DFT results

r²SCAN+rVV10 gives the band of the C-H stretch of CH3 bonded to N (the 3rd highest in wavenumber of 4 such; one mode per cell) at the reacting site after the step Hf(NMe2)4 → Hf(NMe2)3* + NMe2* on O/Ru(0001) at θ = 1/4 ML, hcp hollow sites, (2×2) (1.0 nm² cell) (remark: such values missed their lab check in r2SCAN+rVV10; the product may have lower forms) a harmonic wavenumber of 2829 cm-1, an anharmonic wavenumber (Morse estimate) of 2702 cm-1 and a harmonic wavenumber with D in place of H of 2048 cm-1.
HSE06 gives N at the O position in C-type scandium oxide (net spin 1 μB at charge 0 and 0 μB at charge -1) a mass-weighted displacement ΔQ between the charge states (0/-1) of 1.66 amu^½ Å and a largest displacement of an atom between the charge states (0/-1) of 0.12 Å.